{"compound": "gaseous Ge(dmap)2", "system": "dmap: 1-dimethylamino-2-propoxo", "method": "PBE0-D3(BJ)", "central-atom-to-ligand Ge-O distance [angstrom]": 1.870, "central-atom-to-ligand Ge-N distance [angstrom]": 2.388, "IAO charge on the central Ge [e]": 0.66, "QTAIM atomic charge q(Ge) at the central atom [e]": 1.25}
{"compound": "gas-phase conversion of GeH4 to GeH3OCHO via protonolysis by HCOOH with release of H2", "method": "ωB97X-D3(BJ)", "Ge-O bond length in the first product (bond formed by the reaction) [angstrom]": 1.84, "BO_Mayer(Ge–O) of the new bond in product 1": 0.89, "first product's Hirshfeld charge on germanium [e]": 0.40, "H–H bond distance (new bond, second product) [angstrom]": 0.76, "MBO of the newly formed H–H bond in the second product": 1.00}